At the revPBE level, monoclinic Zr2TaTiSi8 in Cm, no. 8 (remark: doubtful: it includes the strain energy of another functional's geometry) shows an excess enthalpy over a mechanical mixture of Amm2 ZrTiSi4 and Amm2 ZrTaSi4 of -4.422 meV atom⁻¹.